compound  space group  theory  volume [Å³ per atom]
orthorhombic B2CaPt6  Cmcm  DFT (PBE)  17.0
tetragonal BrI3Zn  I4_122  DFT (PBE)  161.6